{"formula": "ZnCa2NAs", "sg": "P4/mmm", "case": "P on the As site (P_As), 12.5% P-doped", "xc": "r²SCAN", "lattice constant a [Å]": 4.863, "lattice constant c [Å]": 3.894, "mean distance from the doped site to its 12 nearest neighbours [Å]": 3.214, "change in volume per atom [%]": -0.390}
{"formula": "MgS", "sg": "P63mc", "case": "Se substituting for S (site 2 of 3), 1 in 24", "xc": "r²SCAN", "lattice constant a [Å]": 4.013, "lattice constant c [Å]": 19.55, "mean distance from the doped site to its 4 nearest neighbours [Å]": 2.535, "change in volume per atom [%]": 0.612}
{"formula": "hafnium sulfide (Hf2S)", "sg": "P6_3/mmc", "xc": "r²SCAN", "lattice constant a [Å]": 3.381, "lattice constant c [Å]": 11.74, "experiment": "a = 3.37, c = 11.79 Å (anti-2Ha-NbS2 type)"}
{"formula": "Ti2Hf2S5Se3", "sg": "Pm", "xc": "r²SCAN+D3(BJ)", "lattice constant a [Å]": 6.182, "lattice constant b [Å]": 3.570, "lattice constant c [Å]": 11.87}
{"formula": "t-Te", "xc": "GGA-PBEsol", "lattice constant a [Å]": 4.315, "lattice constant c [Å]": 5.962, "experiment": "a = 4.457, c = 5.929 Å (trigonal, 300 K)"}
{"formula": "alpha-V2Zn3O8", "case": "Cu on the Zn site (Cu_Zn) (site 1 of 2), sublattice concentration 1/6", "xc": "r²SCAN", "lattice constant a [Å]": 6.112, "lattice constant b [Å]": 11.57, "lattice constant c [Å]": 8.160, "mean distance from the doped site to its 6 nearest neighbours [Å]": 2.097, "change in volume per atom [%]": 0.193}
{"formula": "Fe6CoGe", "sg": "P4/mmm", "xc": "GGA-PBEsol", "lattice constant a [Å]": 3.964, "lattice constant c [Å]": 5.677}
{"formula": "indium gallium aluminum sulfide (InGaAl2S6)", "sg": "R3", "case": "Hg on the Al site (Hg_Al) (site 1 of 2), sublattice concentration 1/6", "xc": "r²SCAN", "lattice constant a [Å]": 6.247, "lattice constant c [Å]": 16.98, "mean distance from the doped site to its 6 nearest neighbours [Å]": 2.706, "change in volume per atom [%]": 2.918}